First-principles data

* C15H23NO (space group C2, monoclinic): r2SCAN+rVV10 shifted to the HSE06 gap refractive index at 589 nm at 42° to the c axis 1.60, refractive index at 589 nm for light polarized along b 1.67, refractive index at 589 nm in a direction 37° from the a axis 1.73
* MgMnGa2O6 (space group R3, rhombohedral): r2SCAN+U Weiss temperature -3.3 K
* Ag3MnBr6Cl2 (space group C2/m, monoclinic): r2SCAN+U+rVV10 magnetic moment per atom 0.00 μ_B/atom
* BaPd2SnSb (space group P4/nmm, tetragonal): r²SCAN CIELAB lightness L* 75, redness (a*) 6, CIELAB b* (+ yellow, − blue) 11, CIE 1976 a,b chroma 13
* CaLaO(BO3) (space group Pnma): r²SCAN elastic constant C11 163 GPa, elastic constant C12 69.3 GPa, elastic constant C13 83.2 GPa, elastic constant C22 149 GPa, elastic constant C23 61.6 GPa, elastic constant C33 175 GPa
* TlBiP2S6 (space group P21): r²SCAN number of electrons in occupied 3p states per P atom 2.9, number of electrons in occupied 3p states per S atom 4.5, normalized first moment of the occupied S 3p projected density of states about the VBM -2.33 eV
* CeMgNi4 (space group F-43m, cubic): r²SCAN K_0 138 GPa
* MgMn5Cl12 (space group C2/m, monoclinic): r2SCAN+U+rVV10 ΔH_f -1.72 eV/atom
* Ni2PdCuN (space group P4/mmm): r²SCAN elastic shear modulus 70.3 GPa, elastic modulus (E) 190 GPa, Poisson's ratio σ 0.35, crystal density 9.20 g cm⁻³, bulk modulus of elasticity 208 GPa, universal anisotropic index 0.17
* BaPt2Zn9 (space group I41/amd, tetragonal): r²SCAN ΔH_f -0.42 eV/atom
* C7H13NO2S2 (space group P21, monoclinic): r2SCAN+rVV10 effective mass of electrons 5.90 m_e
* BaGaSiH (space group P3m1): r²SCAN ΔH_f -0.53 eV/atom